First-principles data

HSE06, on the structure from r²SCAN+U predicts that monoclinic BaSr<sub>2</sub>Y<sub>2</sub>Cu<sub>2</sub>PtO<sub>10</sub> (Cm, #8) has a high-frequency dielectric constant of 4.19. DD-RSH-CAM with spin-orbit coupling gives Y3ScO6 (R-3) a theoretical DD-RSH-CAM minimum direct gap minus fundamental gap of 0.00 eV. perturbation theory (r²SCAN) gives CuAu-I In<sub>0.5</sub>Al<sub>0.5</sub>As a high-frequency dielectric constant ε<sub>∞</sub> used in the AMSET calculation of 9.8. DFT (r2SCAN) gives orthorhombic Er<sub>2</sub>NiS (Cmcm, #63) an incompressibility of 96 GPa. r²SCAN+rVV10 predicts that monoclinic SbAsTe<sub>3</sub> (C2/m, #12) has an atomic volume of 31.1 Å^3/atom. r²SCAN+D4 predicts that rhombohedral Bi<sub>4</sub>Te<sub>2</sub>S (R-3m, #166) has a crystallographic density D<sub>x</sub> of 8.06 g/cc, an energy relative to competing phases of 7 meV/atom and a D(E<sub>F</sub>) of 0.02 per eV per atom. In the lab, it shows a density of 8.3 g/cm³ (joséite-B, measured on natural mineral). r²SCAN+U with the gap of HSE06, with independent particles gives Ca8Fe5Al3O20 (P1) an Im(ñ) of the film at 248 nm of 0.56 and an index of refraction of the film at 248 nm of 2.31. DFT (r2SCAN) gives the (10-11) surface of V6C2N (P-31m) a work function φ of 3.16 eV.